Simulation summary

Within PBEsol on HSE06 geometries, the tellurium–vacancy pair in Si (charge -1, spin 1/2, about Cs symmetry, nucleus: Si with 4 Si at 2.36 to 2.37 Å, 6.15 Å from the atom with the most spin, mean of 2 alike) (remark: the isotropic part lacks core polarization) is found to have an isotropic ²⁹Si hyperfine parameter A_iso of -8.28 MHz and an A_dip(²⁹Si) (A∥ = A_iso + 2A_dip) of -1.52 MHz.